Computed values

* AgAs₂ (001) surface (space group P2₁/c), 11.6 Å thick film: rev-vdW-DF2 electron affinity 4.7 eV
* SrCuSb (space group P63/mmc), (11-20) surface, 6.7 Å film: optPBE-vdW electron affinity 3.7 eV
* PtSnMoS6 (space group P312), sheet, 2 layers: r²SCAN electron affinity 5.5 eV
* Mg₂SiO₄ (010) surface (space group Fddd), 4.7 Å thick film: PBEsol electron affinity 3.6 eV
* RaGa₂Br₆ (space group R3), 2D sheet, layer number N = 1: r2SCAN+D3(BJ)+SOC electron affinity 3.1 eV
* ScSbTe₃ (010) surface (space group Pnma), 4.2 Å thick film: BEEF-vdW electron affinity 4.5 eV
* RbNiBr₃ (101̄0) surface (space group P6₃/mmc), 6.3 Å thick film: r²SCAN (remark: not the ground state) electron affinity 3.6 eV
* Hf2SnS6, sheet: PBEsol electron affinity 5.8 eV
* WTe2 (space group P-6m2), sheet, 3 layers: r²SCAN electron affinity 3.7 eV
* KLiZnTe₂ (100) surface (space group C2/m), 6.0 Å thick film: HSE06 electron affinity 2.0 eV
* BaO₃ (010) surface (space group Aea2), 14.3 Å thick film: HSE06 electron affinity 1.0 eV
* NbS₂Br₂ (space group C2/m), 2D sheet, 2 layers thick: LDA electron affinity 4.3 eV
* ordered In₀.₅Ga₀.₅F₃ (112̄0) surface (space group R3̄), 10.3 Å thick film: HISS electron affinity 5.4 eV
* 2H-CdI₂ (space group P3̄m1), 2D sheet, 4 layers thick: LDA+SOC electron affinity 4.2 eV
* Pb₇S₅Se₂ (010) surface (space group P1̄), 8.5 Å thick film: WC electron affinity 3.8 eV
* In2AlAsSb2 (space group I-4m2), (100) surface, 4.4 Å film: r2SCAN+rVV10 electron affinity 3.9 eV
* Hg2As3Br (space group C2/c), (110) surface, 12.1 Å film: LDA electron affinity 4.9 eV
* ordered In₀.₄Al₀.₆N (100) surface (space group C2), 14.6 Å thick film: AM05 electron affinity 3.2 eV
* Al2SbBi (space group I-42d), (110) surface, 13.3 Å film: TASK electron affinity 3.6 eV
* ScCuSe₂ (112̄0) surface (space group P3m1), 7.8 Å thick film: HSE06 electron affinity 3.4 eV
* AgInSeTe (010) surface (space group Cc), 8.8 Å thick film: WC electron affinity 4.2 eV
* YScCTe (space group P63mc), (11-20) surface, 7.3 Å film: HSE06 (remark: doubtful: this k-mesh is coarse for a metal) electron affinity 3.0 eV
* Cu₂HgGeS₂Te₂ (110) surface (space group Fmm2), 8.7 Å thick film: SG4 (remark: doubtful: the cells may differ in a second way, such as a distortion that only some of them made, so their differences needn't come from the stated change) electron affinity 4.5 eV
* ordered Sr₀.₅Ca₀.₅Te₂ (100) surface (space group P4/nbm), 10.3 Å thick film: N12 electron affinity 3.5 eV